crystal  symmetry  case  functional  remark  result
Si•(Si₂Ge) dangling bond near the SiO2/Si0.75Ge0.25(110) interface with the Si0.75Ge0.25 held to the Si in-plane lattice  -  0.8 Å into the Si0.75Ge0.25 from interface 2, total charge +1, reaction: Si-H + H in a bond of the channel → bare Si + H2  HSE06  one path at one site in one model; an end point may not be fully relaxed; the path dips below its end; the reactants have a lower arrangement; this method missed its lab check  reaction energy (final less initial state) 0.17 eV
the reaction SiFCH3* → CH3* + SiF* on Si/Ti-terminated C54-TiSi2(131) (axes a < b < c)  -  -  harmonic transition-state theory on rev-vdW-DF2  this method missed its lab check on barriers; a reactant or product has no intact minimum  log10 of the backward rate constant in s⁻¹ (300 °C, per site at unit coverages) 9.0
a single In adatom at an A step (with a square microfacet) of Al(111)  -  -  GGA-PBEsol  -  energy at the step's foot relative to the terrace -0.558 eV
an O vacancy with added 2 H near the interface of amorphous Al2O3 on ZnO(11-20)  -  0.5 Å into the amorphous Al2O3 from interface 1  HSE06  one site in one model; shallow levels aren't counted; the passivant doesn't stay bonded at the defect  stable charge with the Fermi level at the VBM of ZnO 4 e; stable charge with the Fermi level at the CBM of ZnO 2 e
amorphous In-Zn oxide (In:Zn = 5:1)  -  O atom (neighbours In at 2.09 Å (which has 5 O), In at 2.10 Å (5 O), In at 2.27 Å (6 O), In at 2.34 Å (5 O); 2.43 Å from the defect) at an O vacancy holding one H (charge -1; as H on metal; the missing O was bonded to 4 In; nearest metals In at 2.0 Å, In at 2.2 Å, In at 2.3 Å, In at 2.4 Å and Zn at 3.3 Å)  r²SCAN  not checked against measurements; a learned potential made the glass; it may ionize in a larger cell; metals trap two of the electrons, and in HSE06 such forms are almost never as stable as charge +1; without the cell's charged background, about 0.2 eV higher per unit of positive charge; with the core hole its sign may differ  initial-state O 1s binding-energy shift (relative to its element's mean in the defect-free film) 0.12 eV; initial-state O 1s binding-energy shift (relative to the same atom without the defect) 0.36 eV
vanadium aluminum carbide (V2AlC)  P6_3/mmc  MAX-phase structure, in shear on (10-10) along [-12-10], other stresses relaxed  r²SCAN  -  volume change (at 21% shear strain) 1.1 %; volume change (at 24.5% shear strain) 1.1 %; volume change (at 26.2% shear strain) 1.0 %; volume change (at 28% shear strain) 0.9 %
amorphous mixed oxide of indium, gallium and zinc in the atomic proportions 1:4:1  -  Ga atom (bonded to 6 O at 1.91 to 2.26 Å), defect-free, quenched sample 4  HSE06 on r²SCAN geometries  such values missed their lab check; a learned potential made the glass  quadrupole coupling C_Q of ⁷¹Ga 17.0 MHz
TiN(111) with a complete NH monolayer at the would-be N positions  -  C atom (bonded to O and 2 C, and to Ti of the surface) of intact adsorbed hexafluoroacetylacetone (enol), coverage 1.08 per nm²  r²SCAN ΔSCF on r²SCAN+rVV10 geometries  its lab check passed, but had no case like this; an idealized termination; a bond of the surface opens  core-level C 1s binding energy (from the Fermi level, calibrated to one measured line) 285.67 eV
loss of isopropyl from gas-phase Nb(iPr)Cl4 to give NbCl4  -  -  PBE0-D3(BJ)//ωB97X-D3(BJ)  not checked against measurements  bond dissociation energy at 0 K 1.35 eV
Cl/Ge(001)-(2×1), Cl-covered everywhere but the reaction site  -  reaction SiHCl3(g) → SiCl3* + H* (dissociative adsorption) at the two atoms of one dimer (bare Ge and bare Ge), 2.56 nm² cell  HSE06-D3(BJ)//r²SCAN+rVV10  not checked against measurements  adsorption energy before reaction (negative if bound) -0.82 eV; reaction energy (from the separated reactants to the product) -1.75 eV
Si on C's site near the interface of SiO2 on 4H-SiC(1-100)  -  1.0 Å into the 4H-SiC from interface 2, at a site bonded to 4 Si  HSE06  one site in one model; this method missed its lab check  transition level above valence band of 4H-SiC (+1/0) 0.44 eV; transition level below conduction band of 4H-SiC (+1/0) 2.70 eV; transition level above valence band of amorphous SiO2 (+1/0) 2.94 eV; transition level below conduction band of amorphous SiO2 (+1/0) 4.54 eV
H/Si(110) (H-capped everywhere but the reacting site)  -  band of the scissor of AsH2 bonded to Ge (one mode per cell) at the reacting site after the step AsH3(g) → AsH2* + H* (at two bonded surface atoms (bare Ge and bare Ge)), 1.3 nm² cell  r²SCAN+rVV10  not checked against measurements; the product may have lower forms  infrared intensity (per cell, field normal to the surface) 0.0 km/mol
AuAl2  Fm-3m  Ni migration by the vacancy mechanism, on Al's site, paired with a vacancy of Al  r²SCAN  -  Bader charge of Ni (in the lowest state) -0.45 e; magnetic moment of Ni (in the lowest state) 0 μB; relaxation volume (in the lowest state) -8.7 Å³; shortest Ni-Al distance (in the lowest state) 2.60 Å; shortest Ni-Au distance (in the lowest state) 2.91 Å
Sn(OH)3-OSn(OH)3 + HF2⁻ + NH4⁺ reaction (aqueous, Sn-O cleavage, SnO2 cluster model)  -  3 further explicit waters, etchant at 1 mol/L, its parts already together, a path on which the metal first binds the new group  ωB97M-V/SMD//B3LYP-D4  this method missed its lab check; includes the metal's uptake of water; the metal may hold too few waters; forms with a further bridge, which can be much lower, were left out  Gibbs energy of the product complex relative to the separated reactants (25 °C) -123.0 kJ/mol
orthorhombic Hf0.5Zr0.5O2(100) on amorphous SiO2  -  Si atom (bonded to 4 O at 1.56 to 1.66 Å; 3.5 Å from the defect's centre; 0.9 Å into the amorphous SiO2 from the interface) at an O vacancy with 2 Al in place of Hf and Zr beside it (charge +2; 1.2 Å into the orthorhombic Hf0.5Zr0.5O2 from the interface) in a stack  HSE06 ΔSCF  atoms' shifts narrowly missed their lab check; one small model of the interface; the alloy is an ordered stand-in; the frozen core made Si's shifts 12% too large in test molecules  core-level Si 2p binding-energy shift (relative to the same atom without the defect) 0.65 eV
α-cristobalite SiO2(101) surface with 4.9 single silanol groups per nm²  -  band of the O-H stretch of weakly hydrogen-bonded OH bonded to Si (the lower in wavenumber of 2 such; one mode per cell) at the reacting site before the step O-H* + Ru(EtCp)(dmpd) → O-Ru(dmpd)* + EtCpH (dmpd = 2,4-dimethylpentadienyl), 1.6 nm² cell  r²SCAN+rVV10  such values missed their lab check in r2SCAN+rVV10; rough for a hydrogen-bonded group  anharmonic wavenumber (Morse estimate) 3500 cm-1
aluminum arsenide (AlAs)  -  As-site O, charge -1, Cs symmetry, local vibrational mode: the 3rd highest of 8, mostly of atoms other than the defect's O, in a phonon gap  HSE06 at r²SCAN's lattice  its lab check passed, but had no case like this  harmonic wavenumber (64-site cell, one k-point) 295 cm-1
sapphire (aluminum oxide)  -  Y-O pair (Y_Al–O_i), charge +2, spin 1, about C1 symmetry, nucleus: Y with 8 O at 2.07 to 2.96 Å, part of the defect, 4.21 Å from the atom with the most spin  PBEsol on HSE06 geometries  the isotropic part lacks core polarization  isotropic ⁸⁹Y hyperfine coupling a -3.07 MHz; axial ⁸⁹Y hyperfine coupling b (A∥ = a + 2b) -1.54 MHz
chlorine transfer from adsorbed SiClI3 to the Si-terminated (10-11) surface of hexagonal MoSi2 to form adsorbed SiI3  -  -  harmonic transition-state theory on RPBE//rev-vdW-DF2  the surface itself rearranges; the reactant is unbound in this method, so this means little  log10 of the forward rate constant in s⁻¹ (200 °C) 2.1; log10 of the forward rate constant in s⁻¹ (300 °C) 4.0; log10 of the forward rate constant in s⁻¹ (400 °C) 5.4
zirconium disilicide (ZrSi2)  Cmcm  (101) face, C49 structure, axes c < a < b, 13.0 Å slab, relaxed in the 1×1 cell, a cut that shares one atomic plane's atoms between the two sides, with Si outermost on one side and Zr and Si on the other, on the side cut with Zr and Si outermost, for the outermost Si atom  r²SCAN  may depend on the slab's thickness  outward displacement from the bulk site 0.18 Å; lateral displacement from the bulk site 0.08 Å; Bader charge -0.74 e; shortest Si-Si distance 2.303 Å
decomposition of surface-bound MoO2I2 to surface-bound MoOI2 and O on Mo(321) with 7.2 coadsorbed CH3 per nm²  -  1.11 nm² cell  r²SCAN+rVV10//rev-vdW-DF2  the same calculation in rev-vdW-DF2 missed its lab check on clean surfaces' barriers; the saddle has no imaginary mode on a rigid slab; the layer rearranges into a higher form than its reference, and a lower one may exist; the search may have missed a lower arrangement of the layer  energy of the transition state relative to the gas-phase reactant -3.73 eV; energy of the transition state less that on the clean surface, both relative to the gas 3.90 eV
single Si vacancy in the near-interface region of SiO2 on (111)-oriented Si  -  0.7 Å into the Si from interface 2, at a site bonded to 1 O + 3 Si, Fermi level at the VBM of Si, against Si  HISS  one site in one model; not converged with the cell's size; not checked against measurements  formation energy (charge 0) 3.89 eV
gaseous Hf(NH2)  -  name: amidohafnium  G0W0@ωB97X-D3(BJ)//ωB97X-D3(BJ)  not checked against measurements  binding energy of occupied level 7 (counted from the highest, with levels of like energy grouped) 25.9 eV; binding energy of occupied level 8 (counted from the highest, with levels of like energy grouped) 39.9 eV
SiH2OCH(CH3)2(a) → SiHOCH(CH3)2(a) + H(a) on Ti5Si3(0001)-Si/Ti  -  -  optB88-vdW//rev-vdW-DF2  not checked against measurements; the program warned about an electronic state  reaction energy (each species adsorbed separately) -0.72 eV
amorphous In-Ga-Zn oxide (In:Ga:Zn = 2:1:1)  -  In atom (neighbours O at 2.03, 2.07, 2.12, 2.15 and 2.16 Å; nearest metal In at 3.14 Å; 4.92 Å from the defect) at an O vacancy with one H 3.2 Å away (charge 0; as H on metal; the missing O was bonded to 2 Ga and 1 Zn; the metals nearest to the vacant site are Ga at 1.8 Å, In at 1.9 Å, Zn at 1.9 Å, Ga at 3.2 Å and Ga at 3.3 Å)  r²SCAN  a learned potential made the glass; this form is never the stable one in HSE06  net s spin on the atom (in its PAW sphere) 0.003 electrons; net p spin on the atom (in its PAW sphere) 0.001 electrons; net d spin on the atom (in its PAW sphere) 0.001 electrons
a free-standing (101) film of 6 cation layers cut from tetragonal (P42/nmc) Hf0.5Zr0.5O2  -  indexed on a 3.6 × 3.6 × 5.2 Å cell, Hf and Zr in alternate planes, bare, doped with 1 Zn for Hf and 1 O vacancy per 45 Å² cell, dopants in the outermost cation layer  r²SCAN+rVV10  not checked against measurements; the doped film is only metastable  mean effective coordination number of Zn 3.9; mean bond length of Zn 2.032 Å; mean Bader charge of Zn 1.36 e; shortest distance from Zn to O vacancy 3.81 Å; mean change in the bond vectors far from the dopants 0.01 Å
NH2NH on O-precovered Ru(10-15) (8.9 O/nm²)  -  1.35 nm² cell  rev-vdW-DF2  the layer rearranges into a higher form than its reference, and a lower one may exist; the search may have missed a lower arrangement of the layer  shortest bond from adsorbate N to surface Ru 2.11 Å; longest N-H bond length within the adsorbate 1.05 Å; N-N bond length within the adsorbate 1.43 Å
Si (Fd-3m) with Se on 1.56% of the Si sites (7.7×10²⁰ cm⁻³)  -  periodic array of neutral dopants, at the undoped r2SCAN lattice, no spin-orbit coupling  HSE06 on r²SCAN geometries  not checked against measurements  calculated band gap of the undoped host 1.142 eV
pristine (110) face of RuAl  -  ordered monolayer of the thiol C8H18S (R-SH → RS* + ½ H2, R = octyl), 3.99 molecules per nm², 1 per cell  rev-vdW-DF2  this kind of calculation missed its lab check; r2SCAN+rVV10's magnetism here may be an artefact; such tilts were far too large  tilt of the tails from the surface normal 44 degrees
diniobium nitride (Nb2N)  P-31m  Nb-site Y, rich limits set by the pure elements or spontaneous vacancies, ignoring other compounds  PBEsol on r²SCAN geometries  not checked against measurements  solution energy (Nb-rich, Y from bulk Y) 0.54 eV; solution energy (N-rich, Y from bulk Y) -1.07 eV
otherwise H-covered 3C-SiC(001)-2×1  -  reaction H(g) + CH3* → CH4(g) (abstraction by a radical) at a surface Si atom, a neighbouring Si bears H, 1.52 nm² cell  rev-vdW-DF2//r²SCAN+rVV10  not checked against measurements  reaction energy (from the separated reactants to the separated products) -1.37 eV; reaction energy (from the separated reactants to the adsorbed products, before desorption) -1.47 eV; desorption energy of the gaseous product 0.10 eV
freestanding (101)-oriented HfO2 thin film 8 cation layers thick, cut from the ferroelectric orthorhombic Pca2_1 phase  -  polar axis c, at -1.5% biaxial strain, bare  r²SCAN+rVV10  not checked against measurements; it may have no barrier to the lower form; only metastable  effective coordination number in cation layer 1 (counted from the polarization's positive face) 4.7; effective coordination number in cation layer 2 (counted from the polarization's positive face) 6.7; effective coordination number in cation layer 3 (counted from the polarization's positive face) 6.6; effective coordination number in cation layer 4 (counted from the polarization's positive face) 6.7; effective coordination number in cation layer 5 (counted from the polarization's positive face) 6.6; effective coordination number in cation layer 6 (counted from the polarization's positive face) 6.4